First-principles data

Crystal	Space group	System	Method	Remark	Result
wurtzite AlN with 16.7% Mg and 8.33% V on the cation sublattice	-	stress-free, single Al36Mg8V4N48 special quasirandom structure, lowest-barrier path found without constraints for polarization reversal in 48 formula units	LDA	not checked against measurements	switching barrier E_b 81.6 meV per formula unit
splitting of chemisorbed CH3 into adsorbed CH2 and a hydrogen adatom on Si-terminated TaSi2(10-12)	-	-	harmonic transition-state theory on RPBE//rev-vdW-DF2	the surface itself rearranges	300 °C reverse rate constant per site at unit coverages, log10(k/s⁻¹) 9.2
gas-phase reaction W(CO)5(PF3) → W(CO)5 + PF3	-	-	a collision-limit estimate on ωB97M-V//PBE0-D3(BJ)	not checked against measurements	maximum possible log10 k∞ at 200 °C, k∞ in s⁻¹ -2.2; maximum possible log10 k∞ at 300 °C, k∞ in s⁻¹ 1.4; maximum possible log10 k∞ at 400 °C, k∞ in s⁻¹ 3.8
water-solvated Si(SiH3)3-F	-	before the bond indicated by the dash is attacked	B3LYP-D4/C-PCM	-	silicon–fluorine separation along the bond to the leaving group 1.655 Å
freestanding (010)-oriented film of θ-phase Al2O3 (C2/m, 9 cation layers thick)	-	indexing cell: 11.8 × 2.9 × 5.6 Å, adsorbates: none	r²SCAN+rVV10	not checked against measurements	mean cation–O bond length for 2-coordinate O at the surface 1.70 Å; mean Bader charge q_B of μ_2-O at the surface -1.63 e; mean cation–O bond length for 3-coordinate O at the surface 1.85 Å; mean Bader charge q_B of μ_3-O at the surface -1.66 e; mean cation–O bond length for 4-coordinate O at the surface 1.97 Å; mean Bader charge q_B of μ_4-O at the surface -1.70 e
orthorhombic titanium disilicide (TiSi2)	Fddd	one N atom captured by the Ti monovacancy, N coordination: 2 Si, incl. E_f(V_Ti) vs. elemental Ti, N source: NH3, H2 released	PBEsol on rescaled r²SCAN geometries	not checked against measurements	solution energy E_sol excluding zero-point energy 5.27 eV; solution energy including r2SCAN zero-point energy 4.86 eV
gaseous ClCN	-	name: cyanogen chloride	ωB97M-V//ωB97X-D3(BJ)	-	spin degeneracy of the electronic ground state 1
gas-phase dissociative electron attachment e⁻ + SnH2Et → SnHEt + H⁻	-	-	r²SCAN-D4//ωB97X-D3(BJ)	not checked against measurements	thermochemical threshold at 0 K 1.46 eV
hexagonal molybdenum phosphide (MoP)	P-6m2	WC structure, under uniaxial tensile stress along [10-10]	r²SCAN	-	stored elastic energy at 1% elongation 1.4 meV/atom; stored elastic energy at 2.5% elongation 8.2 meV/atom; stored elastic energy at 5% elongation 31.2 meV/atom; stored elastic energy at 7.5% elongation 66.9 meV/atom; stored elastic energy at 10% elongation 113.4 meV/atom; stored elastic energy at 12.5% elongation 168.9 meV/atom
gas-phase proton-transfer reaction Co(CH2CHCH2)(CO)3 + HCOOH → Co(HCOO)(CO)3 + CH3CHCH2	-	-	ωB97M-V//ωB97X-D3(BJ)	this method missed its lab check on activation energies	H(TS) − H(separated reactants) at 298 K on the triplet (S = 1) surface 62.7 kJ/mol
pair of neutral Ar and W atoms in vacuum	-	lowest electronic state found, relative to the separated-atom limit	scalar-relativistic r²SCAN	not checked against measurements	pair potential V(r) at r = 0.7 Å 586.6 eV; pair potential V(r) at r = 0.8 Å 357.7 eV; pair potential V(r) at r = 0.9 Å 222.2 eV
rock-salt MgO with 1 Be for Mg in 16 formula units	-	(001) film at +2% biaxial strain, space group Cm, pseudocubic axes a ≤ b	LDA	the same calculation in r2SCAN+rVV10 missed its lab check; r2SCAN+rVV10 missed a lab check of how strain shifts anatase's soft mode	soft-mode wavenumber along a 338 cm^-1; polar soft-mode frequency ω_SM along b 338 cm^-1; frequency of the soft mode polarized along c 406 cm^-1; relative weight of the soft mode in the phonon part of the permittivity (E ∥ a) 0.16; soft-mode share of the b-axis lattice permittivity 0.16; fractional soft-mode contribution to ε_ion along c 0.10
a-In–Ga–Zn–O with cation ratio In:Ga:Zn = 1:1:2	-	Ga atom (with a share of the trapped electrons; neighbours O at 1.84, 1.89 and 1.98 Å; nearest metal Zn at 2.45 Å; 2.1 Å from the defect) at an O vacancy (charge 0; the missing O was bonded to 1 In, 1 Ga and 2 Zn; nearest metals Zn at 1.8 Å, Ga at 2.1 Å, In at 2.5 Å, Zn at 2.6 Å and Zn at 2.9 Å)	HSE06 on r²SCAN geometries	such values missed their lab check; a learned potential made the glass	⁷¹Ga C_Q -23.6 MHz; EFG asymmetry parameter η 0.73
hexagonal LaNi4B	P6/mmm	r2SCAN-optimized geometry	r²SCAN	-	product of bulk resistivity and electron mean free path for current along a, with constant mean free path 30.5 ×10⁻¹⁶ Ω m²; (ρ₀λ)_c, constant mean free path 8.83 ×10⁻¹⁶ Ω m²; ρλ product (constant mean free path, from the direction-averaged conductivity) 16.8 ×10⁻¹⁶ Ω m²
monoclinic P21/c HfO2 with 3.12% cation-site Mg doping and 1.56% of O sites vacant for charge compensation	-	cell and ions relaxed to zero stress, single Hf31MgO63 SQS cell	HSE06 on r²SCAN+rVV10 geometries	not checked against measurements	HOMO offset relative to the polar orthorhombic Pca2_1 phase, with levels aligned at the anions 0.03 eV; conduction band edge relative to that of the polar Pca21 phase, with levels aligned at the anions 0.26 eV
uncovered monoclinic HfO2 (-111)	-	etch step *Hf + *OH + HCl(g) → *Hf-Cl + H2O(g) (HCl turning OH into H2O; once the site has reacted with 1 HCl), 1.31 nm^2 surface supercell	rev-vdW-DF2//r²SCAN+rVV10	not checked against measurements; a barrierless path may exist; other bonds change too	overall barrier including desorption (largest rise from any state to a later one) 0.60 eV
AlH(N(CH3)2) on the Al/Ir-terminated IrAl(110) surface	-	-	rev-vdW-DF2	a bond is so stretched that an adsorbate may be little more than its pieces	nearest-neighbour Al_ads–Ir_surf distance 2.40 Å; minimum Al-Al bond length between adsorbate and surface 2.89 Å; nearest-neighbour H_ads–Ir_surf distance 1.64 Å; r(Al–N) within the adsorbate 1.78 Å; longest C–N bond in the adsorbed species 1.46 Å
alpha-quartz silica	P3221	oxygen–oxygen defect pair (O_i–O_i), charge -1, spin 1/2, about C1 symmetry, nucleus: O with 1 O at 1.31 Å and 1 Si at 2.03 Å, part of the defect and with the most spin	r²SCAN on HSE06 geometries	in a test radical the isotropic part was over 25% off the all-electron value	¹⁷O hyperfine coupling (A_xx + A_yy + A_zz)/3 -68.7 MHz; ¹⁷O axial hyperfine parameter b with A∥ = a + 2b -89.6 MHz
reaction Ru(chd)* + O* → Ru(cyclo[CH2CHCHCHCHCH])* + OH* on Ru(10-11)	-	chd: 1,3-cyclohexadiene	harmonic transition-state theory on r²SCAN+rVV10//rev-vdW-DF2	the same calculation in rev-vdW-DF2 missed its lab check on barriers	log10(k_f/s⁻¹) at 200 °C, per site at unit coverages 0.5; log10(k_f/s⁻¹) at 300 °C, per site at unit coverages 2.8; log10(k_f/s⁻¹) at 400 °C, per site at unit coverages 4.4; 300 °C reverse rate constant per site at unit coverages, log10(k/s⁻¹) 0.8
interstitial O in amorphous In-Ga-Zn oxide (In:Ga:Zn = 1:4:1)	-	at a site where it rests at charge 0 as a peroxide ion, with O bonded to Zn at 1.96 Å, Ga at 2.08 Å, and O bonded to Ga at 1.88 Å, Zn at 2.08 Å, Fermi level at the conduction band minimum, against ½O2	r²SCAN	a learned potential made the glass; not checked against measurements, and a related check on crystals missed; a single hole may be bound too weakly; one site in one model	E^f (q = -1) 0.00 eV
reaction Ti(N(CH3)2)2CpN* → Ti(N(CH3)2)CpN* + N(CH3)2* on N/Ti-terminated TiN(100)	-	-	rev-vdW-DF2	this method missed its lab check; the saddle has no imaginary mode on a rigid slab; the barrier may be too low, as DFT didn't follow the whole path	forward barrier E_a,fwd, referenced to the adsorbed reactant 0.45 eV
bond scission of adsorbed CH3C(CH)O that gives CH3C(C)O* and H* on molybdenum (321)	-	-	RPBE//rev-vdW-DF2	-	forward barrier E_a,fwd, referenced to the adsorbed reactant 0.45 eV
reduced-density amorphous InGaZnO4 (ρ = 5.53 g cm⁻³)	-	In atom (bonded to 5 O at 2.01 to 2.20 Å), pristine, quenched model 4	LAK on r²SCAN geometries	such values missed their lab check, which had only other elements; a learned potential made the glass	indium-115 quadrupolar coupling C_Q -137 MHz
Co(CO)3(NO) adsorbed on bare Si(100), with buckled dimers (p(2×2))	-	coverage 0.85 per nm², intact	r²SCAN+rVV10	some Bader basins are ill defined	Bader charge on the adsorbate (net, positive for electron loss) -2.26 e